* monoclinic gallium sesquiselenide, Ni on the Ga site (NiGa) (site 2 of 2), 25% Ni-doped: DFT (PBEsol) theoretical largest gap near E_F 0.585 eV, theoretical HOMO-LUMO gap 0.000 eV [expt.: undoped Ga2Se3 (β, Cc): band gap 1.98 eV (300 K, indirect, optical absorption)]
* orthorhombic MgTi₂O₄ (Cmcm): SevenNet-l3i5 (machine-learned potential) formation enthalpy -2.81 eV/atom
* orthorhombic Ti₃VN₄ (Cmmm), Mn on the vanadium site (Mn_V), 1-in-4 replacement: DFT (PBEsol) density of states within about 0.4 eV of the Fermi energy 0.508 states/eV per atom, spin polarization near E_F 5.16 %, total spin moment per cell 2.38 μB, highest spin moment of any atom 1.583 μB
* monoclinic CaPtGe (P2₁/c): hybrid DFT (HSE06) (remark: doubtful: it includes the strain energy of another functional's geometry) formation enthalpy -0.98 eV/atom
* tetragonal Pt₅GaBi (P4/mmm), Pb on the Bi site (PbBi), 1-in-4 replacement: PET-OMat-S (machine-learned potential) energy of substitution 0.05 eV
* tetragonal MnNi₃Zn₂ (P4/mmm), Al on the Zn site (AlZn), 1-in-8 replacement: DFT (r2SCAN) lattice parameter a 2.896 Å, lattice parameter c 8.515 Å, doped-site bond distance d_avg, averaged over the 14 nearest neighbours 2.645 Å, relative variation of the volume per atom 0.127 %
* orthorhombic In₂AlSb₃(1 0 0) surface (Pmmn), 7.5 Å thick layer: DFT (PBEsol) γ_surf 0.54 J/m²
* Ta5W4Mo (P4/mmm), Hf substituting for Ta (site 3 of 3), 1 in 20: SG4 density of states within about 0.4 eV of the Fermi energy 0.802 states/eV per atom
* Nb₂AlC MAX phase (P6₃/mmc), Br on the C site (BrC), 1-in-8 replacement: PBEsol+DMFT maximum long-time d-shell magnetic moment in the paramagnetic phase 0.088 μB, maximum short-time (τ = 0) d-shell moment 1.723 μB
* orthorhombic TiV₃S₈ (Immm): DFT-LDA theoretical band gap E_g 0.00 eV
* tetragonal BeZn₃Te₄(1 0 0) surface (I4̄2m), 14.9 Å thick layer: HISS ionisation energy 6.25 eV
* orthorhombic Ga₅AlN₆ (Pmm2): r2SCAN+rVV10 theoretical largest gap near E_F 2.491 eV, theoretical HOMO-LUMO gap 2.491 eV